Calculated properties

r2SCAN meta-GGA run on tetragonal Hf4N8SiZr2 [I4/mmm], He at an interstitial site (He_i) finished: binding energy of one added He atom = -0.57 eV, volume that one added He atom takes up = 1.0 Å³, change of the cell's net moment with one He atom added = 0.00 μB
r2SCAN meta-GGA run on monoclinic O6V3Y [C2/m], He at an interstitial site (He_i) finished: binding energy of one added He atom = -0.51 eV, volume that one added He atom takes up = 2.4 Å³, change of the cell's net moment with one He atom added = 0.00 μB